Computed values

Q: What does PET-OMat-S (machine-learned potential) give for Nb₂CuCS₂ (space group P3m1, #156) (under biaxial strain of -0.5% in the (112̄0) plane)?
A: The volume is 14.8 Å³/atom.

Task: estimate the mTASK result for H₄SnNCl₃ (space group R3, #146).
Answer: theoretical band gap 3.97 eV